* the reaction CH3OH* → CH3* + OH* on Mo(110) precovered with 8.0 O per nm², 1.12 nm² cell: rev-vdW-DF2 (remark: this method missed its lab check on clean surfaces' barriers; any barrier to entering the layer is left out) transition-state energy relative to the gas-phase reactant 0.26 eV
* amorphous gallium zinc oxide with an atomic Ga:Zn ratio of 1:1, Zn atom (with a share of the trapped electrons; neighbours O at 1.92, 1.96 and 2.11 Å; nearest metal Ga at 2.42 Å; 2.41 Å from the defect) at interstitial H (charge -1; as a hydroxyl; nearest metals Zn at 2.4 Å, Zn at 2.5 Å, Ga at 2.6 Å, Ga at 2.7 Å and Zn at 2.7 Å): DFT (r2SCAN) (remark: a learned potential made the glass; metals trap two of the electrons; includes a lasting rearrangement of the glass) Δns in the atomic sphere relative to the same atom without the defect 0.09